Ta-Pt compound Ta2Pt in #140
functional: PBEsol
volume: 17.3 Å³ per atom

Sc-Au-Zn compound ScAu2Zn in #225
functional: r2SCAN+D3(BJ)-ATM
volume: 17.2 Å³ per atom

ordered NaBr0.25Cl0.75 in #221
functional: r2SCAN
remark: doubtful: the differences between the cells may be largely numerical noise or rounding
volume: 23.0 Å³ per atom

Cu4ZnHgSn2Se6Te2 in #8
functional: SevenNet-0 (machine-learned potential)
volume: 26.1 Å³ per atom

molybdenum cobalt nickel silicide Mo2CoNi2Si4 in #44
functional: PBEsol
volume: 13.7 Å³ per atom

ordered Sn0.75Ge0.25Se in #123
functional: PBEsol
volume: 25.0 Å³ per atom

ordered Ta1.5Nb2.5N3 in #38
functional: r2SCAN
volume: 11.8 Å³ per atom

Ba-Sn compound Ba3Sn2 in #96
functional: PBEsol
volume: 38.3 Å³ per atom

CdGaSbTe in #160
functional: PBEsol
volume: 31.2 Å³ per atom

Ga3Bi2SbSe6Te3 in #157
functional: rev-vdW-DF2
volume: 26.9 Å³ per atom

RbCrF6 in R-3
functional: BLYP
volume: 16.7 Å³ per atom

Sr2AgAl in P21/m
functional: PET-OMat-S (machine-learned potential)
remark: doubtful: it relaxed to a cell whose proportions differ from the given one's by over 8%
volume: 33.3 Å³ per atom